DFT results

| formula | symmetry | system | functional | remark | result |
|---|---|---|---|---|---|
| OH-terminated amorphous SiO2 (4.1 OH nm⁻²) | - | band of the bend of CH bonded to two C and Hf (mixed with the C-C stretch of CH bonded to two C and Hf; the 3rd highest in wavenumber of 5 such; 2 modes per cell) at the reacting site before the step O-H* + O-Hf(C5H5)(NMe2)2* → (O)2Hf(C5H5)(NMe2)* + HNMe2 (earlier: HfCp(NMe2)3 binds at O-H and loses NMe2 as HNMe2), slab model with a cell area of 1.5 nm² | r2SCAN+rVV10 | such values missed their lab check in r2SCAN+rVV10; one small patch, and a learned potential made the glass | ω_harm (intensity-weighted mean) 1037 cm⁻¹; ω_harm (D in place of H) 787 cm⁻¹ |
| bare TiN(100) | - | surface N atom (bonded to H and 5 Ti; level with the adsorbate-free surface's top heavy atom) beside reacted HCOOH (split into CHO2 (on Ti) and H (on N)), coverage 0.86 per nm² | RPBE ΔSCF on r2SCAN+rVV10 geometries | its lab check passed, but had no case like this; other products may be lower | BE(N 1s) relative to the Fermi edge with single-line experimental calibration 397.64 eV; N 1s CLS relative to the substrate component 0.42 eV |
| slab model of the orthorhombic Pca21 HfO2 (001) surface (free-standing, 4 cation layers) | - | polarization along c, 1 OH⁻ adsorbed on the positive surface and 1 H⁺ on the negative surface per 26 Å² cell | r2SCAN+rVV10 | not checked against measurements | surface formation energy (mean of both faces, relative to the crystal and free H2O at 0 K) 1.5 J/m²; ΔE vs. bulk m-phase (P21/c) and free H2O at 0 K 678.2 meV per cation; bulk energy of the parent phase with respect to monoclinic P21/c bulk 44.8 meV per cation |
| reaction SiH3O(g) + e⁻ → Si(O)H2(g) + H⁻(g) | - | parent molecule: siloxy radical | CCSD(T)//ωB97X-D3(BJ) | not checked against measurements | thermochemical threshold E_th(0 K) 0.48 eV |
| the gas-phase dissociative ionization e⁻ + SnMeCl3 → SnMeCl2 + Cl⁺ + 2 e⁻ | - | - | ωB97M-V//ωB97X-D3(BJ) | not checked against measurements | thermochemical threshold E_th(0 K) 16.77 eV |
| amorphous indium zinc oxide with an atomic In:Zn ratio of 1:3 | - | Zn atom (bonded to 4 O; 3.82 Å from the defect) at an O vacancy holding one H (charge +1; as H on metal; the missing O was bonded to 1 In and 3 Zn; nearest metals Zn at 1.7 Å, In at 2.1 Å, Zn at 2.2 Å, Zn at 2.5 Å and Zn at 3.1 Å) | DFT-r2SCAN | not checked against measurements; a learned potential made the glass; without the cell's charged background, about 0.2 eV higher per unit of positive charge; with the core hole its sign may differ | initial-state contribution to the Zn 1s binding energy shift from the average over Zn atoms in the defect-free film 0.06 eV; initial-state chemical shift of the Zn 1s XPS binding energy from the same atom's defect-free value 0.32 eV |
| gaseous FeCl2(CO)3⁻ | - | doublet, anion of: tricarbonyldichloroiron | ωB97X-D3(BJ) | - | widest C–Fe–Cl angle 121 °; angle Cl-Fe-Cl 119 ° |
| step SiH4* + Cl* → SiH3* + HCl* on CoSi2(111) with Si termination | - | - | r2SCAN+rVV10//rev-vdW-DF2 | not checked against measurements; an adsorbed state has a lower form, perhaps behind a barrier | surface reaction energy ΔE, each adsorbate in its own cell 0.07 eV |
| hydroxylated anatase TiO2(001) surface bearing 4.7 terminal OH/nm², after 0.8 OH/nm² were substituted by F | - | in-plane supercell area: 1.28 nm2 | rev-vdW-DF2//r2SCAN+rVV10 | - | vacuum level offset between the modified and unmodified surfaces (modified minus unmodified), referenced to the bulk-like region of the slab 0.31 eV |
| gas-phase reaction Al(N(CH3)2)2Cp → Al(N(CH3)2)Cp + N(CH3)2 | - | - | r2SCAN+rVV10//PBE0-D3(BJ) | not checked against measurements | ΔH_rxn at 298 K 323.3 kJ/mol |
| non-crystalline In–Ga–Zn oxide with [In]:[Ga]:[Zn] = 3:1:2 | - | O atom (bonded to 1 Ga and 3 Zn; 2.96 Å from the defect) at an O vacancy (charge +2; the missing O was bonded to 1 In, 1 Ga and 2 Zn; nearest metals Zn at 2.6 Å, Zn at 2.9 Å, Ga at 3.1 Å, In at 3.1 Å and In at 3.4 Å) | LAK on r2SCAN geometries | such values missed their lab check; a learned potential made the glass; includes a lasting rearrangement of the glass | ¹⁷O quadrupolar coupling constant C_Q 3.13 MHz |
| reaction Mo(N(CH3)2)* + H* → Mo* + HN(CH3)2* on Si-terminated tetragonal MoSi2(112) | - | - | harmonic transition-state theory on r2SCAN+rVV10//rev-vdW-DF2 | the same calculation in rev-vdW-DF2 missed its lab check on barriers; the saddle is only one stage's, and another may be higher; DFT didn't follow the whole path | log10 of the forward rate constant in s⁻¹ at 200 °C, per site at unit coverages -4.7; log10 of the forward rate constant in s⁻¹ at 300 °C, per site at unit coverages -1.4; log10 of the forward rate constant in s⁻¹ at 400 °C, per site at unit coverages 0.8; log10 of the reverse rate constant in s⁻¹ at 300 °C, per site at unit coverages 5.8 |
| F_i in amorphous InGaZnO4 with a low mass density of 4.75 g/cm³ | - | site of a twofold-coordinated fluoride anion at charge -1, F–Zn distances of 1.94 and 2.05 Å, Fermi energy at the conduction band edge, with respect to ½F2 | DD-PBE0 | a learned potential made the glass; not checked against measurements; one site in one model | defect formation energy, q = -1 -3.81 eV |
| bare Cu(111) | - | C atom (bonded to H, 2 C and Mg; one of 4 alike) of intact adsorbed MgCp2, coverage 1.14 per nm² | PBEsol ΔSCF on r2SCAN+rVV10 geometries | not checked against measurements; partly dissociated, with a bond stretched by over 18%; at best metastable, as a reacted form is lower | core-level C 1s binding-energy shift (relative to C bonded to H, 2 C and Mg in gaseous MgCp2, after adding the adsorbate-free surface's work function) -1.05 eV |
| AlN(10-10) surface terminated by one NH2 per top-layer Al and one H per top-layer N | - | reaction N-AlMe(OiPr)* + NH3 + NH3 → N-Al(NH2)(OiPr)* + CH4 + NH3 (co-reactant's ligand exchange; following N-H* + AlMe2(OiPr) → N-AlMe(OiPr)* + CH4; the grafted Al is bonded to one N and one NH2 of the surface), 0.93 nm² simulation cell | RPBE//r2SCAN+rVV10 | r2SCAN+rVV10 missed its lab check on barriers; a higher saddle may lie on the way; the saddle covers only a later part of the step | surface reaction barrier from the adsorbed reactant, E_act 1.76 eV; ΔE_TS with reactants at infinite separation as reference 1.80 eV; reverse reaction barrier relative to the adsorbed product state 2.37 eV; overall energy barrier including desorption (largest rise from any state to a later one) 1.80 eV |
| hydroxylated m-ZrO2(-111) surface (4.5 bridging OH/nm²) | - | reaction C4H12NSi* + H2O → C4H13NOSi + H* at a full inhibitor layer of bis(dimethylamino)dimethylsilane (bound by SiMe2(NMe2)2 + H* → SiC4H12N* + C2H7N; 2.3 per nm²), 1.33 nm² periodic slab model | rev-vdW-DF2//r2SCAN+rVV10 | r2SCAN+rVV10 missed its lab check on layers' densities and losses; a higher saddle may lie on the way | E_TS − E_IS, with the adsorbed state as initial state (IS) 1.36 eV; ΔE‡ relative to the separated reactants 0.47 eV |
| (2×1) reconstruction of clean Si(001) | - | band of the bend of SiH bonded to two Cl and Ge (the higher in wavenumber of 2 such; one mode per cell) at the reacting site after the step SiH2Cl2(g) → SiHCl2* + H* (at the two atoms of one dimer (bare Ge and bare Ge)), slab model with a cell area of 2.4 nm² | rev-vdW-DF2 | not checked against measurements; the product may have lower forms | integrated IR absorption intensity per cell, polarised along the surface normal 0.3 km/mol |
| titanium carbide (TiC) | Fm-3m, cubic | hydrogen trapped by the carbon vacancy, hydrogen absorbed from gaseous H2 at a site bordered by 6 Ti, counting the cost of creating the vacancy by moving one C to its elemental phase | r2SCAN+rVV10 on rescaled r2SCAN geometries | not checked against measurements | solution energy without ZPE correction -0.11 eV; solution energy E_sol with r²SCAN ZPE -0.10 eV |
| the reaction CH2CO* → CH2* + CO* on W(110) | - | - | harmonic transition-state theory on r2SCAN+rVV10//rev-vdW-DF2 | the same calculation in rev-vdW-DF2 missed its lab check on barriers | log10 of the forward rate constant in s⁻¹ at 200 °C 6.7; log10 of the forward rate constant in s⁻¹ at 300 °C 7.8; log10 of the forward rate constant in s⁻¹ at 400 °C 8.6; log10 of the reverse rate constant in s⁻¹ at 300 °C, per site at unit coverages 3.5; log10 of the probability of reaction per surface impingement from the gas at 300 °C 0.0 |
| elementary step AlH2(N(CH3)3)* → AlH(N(CH3)3)* + H* over the Al/Rh-terminated RhAl(110) slab | - | - | harmonic transition-state theory on rev-vdW-DF2 | this method missed its lab check on barriers | log10 of the forward rate constant in s⁻¹ at 200 °C 12.7; log10 of the forward rate constant in s⁻¹ at 300 °C 12.8; log10 of the forward rate constant in s⁻¹ at 400 °C 12.9; log10 of the reverse rate constant in s⁻¹ at 300 °C, per site at unit coverages 11.4 |
| C54 titanium disilicide | Fddd, orthorhombic | Al incorporated on the Ti sublattice | DFT-r2SCAN | not checked against measurements | V_rel 1.1 Å³; slope of the defect formation energy versus biaxial strain in the (001) plane (tensile positive) 11 meV/%; strain derivative of the defect formation energy under uniaxial tension along [100] 25 meV/% |
| transformation of Si(OH)3(OSi(OH)3) into Si(OH)3(NH2) and Si(OH)4 by reaction with NH3 under aqueous conditions | - | undissociated solutes at 1 mol L⁻¹ in pure water, no explicit solvent molecules | ωB97M-V/SMD//B3LYP-D4 | checked against only a few measurements | free-energy change ΔG from reactants to products at 25 °C 44.4 kJ/mol; ΔE_rxn (electronic) 54.8 kJ/mol |
| neutral Cs atom interacting with a neutral Hg atom in vacuum | - | lowest state identified, atoms colliding head-on, vs. initial relative kinetic energy | scalar-relativistic Hartree-Fock | not checked against measurements | r_min(E = 1000 eV) 0.789 Å; r_min(E = 3000 eV) 0.578 Å |
| corundum (alumina) | - | Pt at an interstitial site, most stable configuration of each charge state | DD-r2SCAN | not checked against measurements | relaxation volume of the defect with charge 0 23.8 Å³; slope of the defect formation energy versus biaxial strain in the (001) plane (tensile positive) for charge state 0 -508 meV/%; minimum ∂E_form/∂ε over orientations, uniaxial tension along [100] with lateral relaxation, charge state 0 -204 meV/%; maximum ∂E_form/∂ε over orientations, uniaxial tension along [100] with lateral relaxation, charge state 0 -162 meV/% |